First-principles data

compound	space group	theory	bulk modulus K [GPa]
hexagonal GaN$_{2}$Ti$_{3}$	No. 194	MACE-MPA-0 (machine-learned potential)	181
monoclinic AlN$_{2}$Ti	No. 8	MACE-MPA-0 (machine-learned potential)	192
tetragonal Mn$_{4}$Pd$_{4}$Pt$_{5}$	No. 87	PET-OMat-S (machine-learned potential)	159
tetragonal BrCl$_{6}$Cs$_{2}$Cu	No. 139	PET-OMAD-S (machine-learned potential)	15